Calculated properties

crystal & system & functional & remark & result \\
\hline
reaction of Ga(CH3)3 with HBr to form Ga(CH3)2Br and CH4 in the gas phase & - & transition-state theory with Eckart tunneling on PBE0-D3(BJ)//ωB97X-D3(BJ) & the same calculation in ωB97M-V missed its lab check on rates & log10 of the rate constant in cm³ molecule⁻¹ s⁻¹ (100 °C, high-pressure limit) -13.5; log10 of the rate constant in cm³ molecule⁻¹ s⁻¹ (200 °C, high-pressure limit) -13.3; log10 of the rate constant in cm³ molecule⁻¹ s⁻¹ (300 °C, high-pressure limit) -13.2; log10 of the rate constant in cm³ molecule⁻¹ s⁻¹ (400 °C, high-pressure limit) -13.1 \\
the gas-phase protolysis TaI5 + CH3CH2OH → Ta(CH3CH2O)I4 + HI & - & transition-state theory with Eckart tunneling on ωB97M-V//ωB97X-D3(BJ) & this method missed its lab check on rates & log10 of the rate constant in cm³ molecule⁻¹ s⁻¹ (100 °C, high-pressure limit) -13.4; log10 of the rate constant in cm³ molecule⁻¹ s⁻¹ (200 °C, high-pressure limit) -13.7; log10 of the rate constant in cm³ molecule⁻¹ s⁻¹ (300 °C, high-pressure limit) -13.9; log10 of the rate constant in cm³ molecule⁻¹ s⁻¹ (400 °C, high-pressure limit) -14.0 \\
reaction of WF6 with CH3SH to form W(CH3S)F5 and HF in the gas phase & - & transition-state theory with Eckart tunneling on PW6B95-D3(BJ)//ωB97X-D3(BJ) & the same calculation in ωB97M-V missed its lab check on rates & log10 of the rate constant in cm³ molecule⁻¹ s⁻¹ (100 °C, high-pressure limit) -27.0; log10 of the rate constant in cm³ molecule⁻¹ s⁻¹ (200 °C, high-pressure limit) -24.3; log10 of the rate constant in cm³ molecule⁻¹ s⁻¹ (300 °C, high-pressure limit) -22.5; log10 of the rate constant in cm³ molecule⁻¹ s⁻¹ (400 °C, high-pressure limit) -21.2 \\
gas-phase oxidative addition Ir(acac)(cod) + CH4 → IrH(acac)(CH3)(cod) & acac: acetylacetonate, cod: 1,5-cyclooctadiene & transition-state theory with Eckart tunneling on PBE0-D3(BJ)//ωB97X-D3(BJ) & the same calculation in ωB97M-V missed its lab check on rates; may be far slower at low pressure & log10 of the rate constant in cm³ molecule⁻¹ s⁻¹ (100 °C, high-pressure limit) -30.7; log10 of the rate constant in cm³ molecule⁻¹ s⁻¹ (200 °C, high-pressure limit) -27.0; log10 of the rate constant in cm³ molecule⁻¹ s⁻¹ (300 °C, high-pressure limit) -24.5; log10 of the rate constant in cm³ molecule⁻¹ s⁻¹ (400 °C, high-pressure limit) -22.7 \\
gas-phase ligand exchange VOCl3 + HN(CH3)2 → VO(N(CH3)2)Cl2 + HCl & - & transition-state theory with Eckart tunneling on r²SCAN-D4//ωB97X-D3(BJ) & the same calculation in ωB97M-V missed its lab check on rates & log10 of the rate constant in cm³ molecule⁻¹ s⁻¹ (100 °C, high-pressure limit) -17.3; log10 of the rate constant in cm³ molecule⁻¹ s⁻¹ (200 °C, high-pressure limit) -16.7; log10 of the rate constant in cm³ molecule⁻¹ s⁻¹ (300 °C, high-pressure limit) -16.2; log10 of the rate constant in cm³ molecule⁻¹ s⁻¹ (400 °C, high-pressure limit) -15.9 \\
oxidative addition Pt(CH3)2(g) + PH3(g) → PtH(CH3)2(PH2)(g) & - & transition-state theory with Eckart tunneling on CCSD(T)//ωB97X-D3(BJ) & the same calculation in ωB97M-V missed its lab check on rates; a lower saddle may exist; needs a change of spin, so may be far slower; may be far slower at low pressure; the pair may be trapped as a complex; a path in another spin may be far faster; strong spin-orbit coupling is left out; its basis overbinds saddles with such heavy atoms, so the barrier is probably too low & log10 of the rate constant in cm³ molecule⁻¹ s⁻¹ (100 °C, triplet path, high-pressure limit) -30.1; log10 of the rate constant in cm³ molecule⁻¹ s⁻¹ (200 °C, triplet path, high-pressure limit) -26.3; log10 of the rate constant in cm³ molecule⁻¹ s⁻¹ (300 °C, triplet path, high-pressure limit) -23.7; log10 of the rate constant in cm³ molecule⁻¹ s⁻¹ (400 °C, triplet path, high-pressure limit) -21.9 \\
gas-phase formation of Mo(SiCl3)Br3 and SiBrCl3 from MoBr4 and Si2Cl6 by silylation & - & transition-state theory with Eckart tunneling on r²SCAN-D4//ωB97X-D3(BJ) & not checked against measurements & log10 of the rate constant in cm³ molecule⁻¹ s⁻¹ (100 °C, high-pressure limit) -41.1; log10 of the rate constant in cm³ molecule⁻¹ s⁻¹ (200 °C, high-pressure limit) -35.7; log10 of the rate constant in cm³ molecule⁻¹ s⁻¹ (300 °C, high-pressure limit) -32.1; log10 of the rate constant in cm³ molecule⁻¹ s⁻¹ (400 °C, high-pressure limit) -29.6 \\
gas-phase ligand exchange Ru(acac)2(CO)2 + AlCl3 → Ru(acac)Cl(CO)2 + Al(acac)Cl2 & acac: acetylacetonate & transition-state theory with Eckart tunneling on ωB97M-V//ωB97X-D3(BJ) (ωB97X-V for some structures) & not checked against measurements; in ωB97M-V at 300 °C it's limited by collisions, so only an upper bound; overstated, as the saddle lies below the reactants & log10 of the rate constant in cm³ molecule⁻¹ s⁻¹ (100 °C, high-pressure limit) -9.6; log10 of the rate constant in cm³ molecule⁻¹ s⁻¹ (200 °C, high-pressure limit) -9.6; log10 of the rate constant in cm³ molecule⁻¹ s⁻¹ (300 °C, high-pressure limit) -9.6; log10 of the rate constant in cm³ molecule⁻¹ s⁻¹ (400 °C, high-pressure limit) -9.5 \\
the gas-phase protolysis SnCl2 + HBr → SnBrCl + HCl & - & transition-state theory with Eckart tunneling on PBE0-D3(BJ)//ωB97X-D3(BJ) & the same calculation in ωB97M-V missed its lab check on rates; overstated, as the saddle lies below the reactants & log10 of the rate constant in cm³ molecule⁻¹ s⁻¹ (100 °C, high-pressure limit) -9.8; log10 of the rate constant in cm³ molecule⁻¹ s⁻¹ (200 °C, high-pressure limit) -10.3; log10 of the rate constant in cm³ molecule⁻¹ s⁻¹ (300 °C, high-pressure limit) -10.7; log10 of the rate constant in cm³ molecule⁻¹ s⁻¹ (400 °C, high-pressure limit) -11.0 \\